First-principles data

Crystal	Space group	Case	Method	Remark	Result
Cs2K2BeSb2	R-3m	-	optB88-vdW	doubtful: it includes the strain energy of another functional's geometry	energy of formation -0.45 eV per atom
TiTa2V3C3	P3m1	-	GGA-PBEsol	-	energy of formation -0.55 eV per atom
YCu3P	I4mm	constrained to the YRh3P lattice	DFT-LDA	-	calculated band gap 0.00 eV
Cs6OTe2	Fm-3m	-	GGA-PBEsol	without LO-TO splitting	top optical phonon 249 cm⁻¹
Ta4Cr3	P6/mmm	-	r2SCAN+rVV10	-	volume 15.2 Å³ per atom
Cs2ZnMgI2Br4	I4/mmm	-	GGA-PBEsol	-	hole mass (harmonic mean over directions) 0.801 m_e
Sn5GeSi3C	Cm	-4.5% (001) biaxial strain, out-of-plane dimension fixed	PET-OMat-S (machine-learned potential)	-	lowest optical phonon at the zone centre (negative if imaginary) 34.77 cm⁻¹
ordered ZnS0.2Se0.6Te0.2	Imm2	-	SG4	-	energy of formation -0.57 eV per atom